First-principles data

| crystal | symmetry | case | functional | remark | result |
|---|---|---|---|---|---|
| TiMoCN | R3m | - | BLYP | - | heat of formation -0.73 eV per atom |
| CoAl (cobalt aluminide) | P2₁3 | - | PBE | - | electronic density of states near the Fermi level (within about 0.2 eV) 0.769 states/eV per atom |
| SnSi₇C₈ | R3m | +2% uniaxial strain along [11-20], other dimensions held | PBE | - | electron effective mass m* 0.42 m0 |
| Mg2PtZn | P4/mmm | - | PBE | doubtful | Fermi velocity averaged over the Fermi surface 9.520 10⁵ m/s |
| CoNi3 | I4/mmm | - | MACE-MPA-0 (machine-learned potential) | - | V/N 11.0 Å3/atom |
| IrCu₂ | I4/mmm | - | PBEsol | - | V/N 12.4 Å3/atom |
| NaAgO | I4/mmm | started as I-4m2 | HSE06@PBE | - | calculated smallest direct gap 2.577 eV |
| Au₂Pt | P6₃/mmc | - | PBE | - | electronic density of states near the Fermi level (within about 0.2 eV) 0.494 states/eV per atom |